Simulation summary

[r2SCAN0] graphite (C) in No. 194: a = 2.443 angstrom, c = 7.118 angstrom [expt.: a = 2.46, c = 6.75 Å (graphite (A9))]